Calculated properties

With r2SCAN, we obtain for an O atom (bonded to 2 In, 1 Ga and 1 Zn; to 1 In, 1 Ga and 1 Zn without the defect; 3.95 Å from the defect) at interstitial H (charge +1; as a hydroxyl; nearest metals Zn at 2.4 Å, Zn at 2.6 Å, In at 2.7 Å, Ga at 3.0 Å and In at 3.0 Å) in InGaZnO4 (amorphous, quench rate = 270 K/ps) (remark: not checked against measurements; a learned potential made the glass; includes a lasting rearrangement of the glass; without the cell's charged background, about 0.2 eV higher per unit of positive charge; with the core hole its sign may differ) an initial-state O 1s core-level shift (CLS) from the mean O binding energy in the defect-free film of -0.30 eV and an O 1s BE shift (initial state only, same atom, defective minus pristine) of -0.04 eV.